| Formula | Symmetry | Method | Larger of the average electron and hole effective masses [m0] |
|---|---|---|---|
| Mg3Ga2As4 | C2 | r2SCAN+rVV10 | 0.49 |